Simulation summary

Q: What does DD-r²SCANH with spin-orbit coupling give for MgNa$_{2}$Te$_{2}$ [Ibam]?
A: The calculated energy band gap is 3.6 eV.

Q: What does the Boltzmann equation for a metal (r²SCAN, scaled by Ziman's formula, with PBEsol's spin-orbit correction) give for Sn$_{2}$Cu$_{4}$Sr [I4/mcm]?
A: The ρ$_{ph}$(77 K) from Ziman's formula (r2SCAN, with any SOC correction) is 3.12 μΩ cm.